According to DFT-PBEsol, orthorhombic tridymite (silica) (C222₁) (uniaxial strain ∥ [010]: +4.5%) has a longest Si–X distance (X = first-shell neighbor) of 1.621 Å and a mean strain normal to the load axis of -0.863 %.

At the DFT-r2SCAN level, orthorhombic TaWMo₂Si₈ (Pmmm) shows a longest Si–X distance (X = first-shell neighbor) of 2.665 Å.